Task: estimate the PET-OMat-S (machine-learned potential) result for Zn2Ni2SbAs in P4mm, No. 99.
Answer: shear modulus (VRH average) 24.09 GPa, modulus of elasticity (Hill average) 67.28 GPa, C11 126.4 GPa, C12 123.0 GPa, C13 76.55 GPa and C33 167.9 GPa

Q: What does RPBE give for AuSbTe2O8 in P2, No. 3 (remark: doubtful: it includes the strain energy of another functional's geometry)?
A: The E_f is -0.59 eV/atom.